Computed values

SevenNet-0 (machine-learned potential) run on SnSc₃O in Pm-3m, no. 221, C substituting for O, 1 of 8 replaced finished: substitution energy = 4.37 eV
hybrid DFT (HSE06) run on SnSr₂O₄ in Cmce, no. 64, Ga substituting for Sn, 1 of 4 replaced finished: substitution energy = 1.98 eV
hybrid DFT (HSE06) run on ZnCdTe₂ in P-4m2, no. 115, Mn substituting for Zn, 1 of 8 replaced finished: substitution energy = -0.26 eV
DFT (r2SCAN) run on Hg3ZnTe4 in R3m, In substituting for Zn, 1 in 4 finished: substitution energy = 0.53 eV
r2SCAN+rVV10 run on Y2Pd2In in P4/mbm, Ni substituting for Pd, 1 in 12 finished: substitution energy = 1.11 eV
DFT (PBEsol) run on Cu₂YMg₂Ge₂ in R-3m, no. 166, Sn substituting for Ge, 1 of 8 replaced finished: substitution energy = 0.47 eV
DFT (PBEsol) run on L12 Rh₃Ta, Ru substituting for Ta, 1 of 8 replaced finished: substitution energy = 3.31 eV
DFT (PBEsol) run on chalcopyrite CuInS2 in I-42d, Sr substituting for In, 1 in 8 finished: substitution energy = -1.55 eV
DFT (LDA) run on Bi₁₀Se₃ in R-3m, no. 166, P substituting for Se (3-fold site), 1 of 12 replaced (remark: doubtful: it includes the strain energy of another functional's geometry) finished: substitution energy = 1.08 eV
r2SCAN+rVV10 run on HfPt9Zn2 in P4/mmm, Ni substituting for Pt (site 3 of 4), 1 in 18 finished: substitution energy = 0.34 eV
DFT (PBEsol) run on MgRb₃H₅ in I4/mcm, no. 140, Ga substituting for Mg, 1 of 4 replaced finished: substitution energy = 1.32 eV
vdW-DF-cx run on Sn₂TiS₂Se₄ in Cm, no. 8, Bi substituting for Se (site 1 of 4), 1 of 12 replaced (remark: doubtful: it includes the strain energy of another functional's geometry) finished: substitution energy = 0.58 eV